Computed values

Formula & System & Theory & Remark & Polar cation–anion off-centring along the film normal in cation layer 1 [angstrom] & Polar cation–anion off-centring along the film normal in cation layer 2 [angstrom] & Polar cation–anion off-centring along the film normal in cation layer 3 [angstrom] & Polar cation–anion off-centring along the film normal in cation layer 4 [angstrom] & Polar cation–anion off-centring along the film normal in cation layer 5 [angstrom] & Polar cation–anion off-centring along the film normal in cation layer 6 [angstrom] \\
\hline
(001)-oriented SrMoO$_{3}$/P4mm-KNbO$_{3}$/SrMoO$_{3}$ heterostructure with SrO-terminated electrodes under short-circuit boundary conditions & 17 cation planes thick, ending in NbO2, cubic perovskite SrMoO3 strained to fit the film, started as one domain, polarity named as it started, planes counted from the interface that the polarization points away from & r²SCAN+rVV10 & not checked against measurements; the film split into two opposed domains, so its polarization and field are only means & 0.20 & 0.12 & 0.15 & 0.09 & 0.13 & 0.08 \\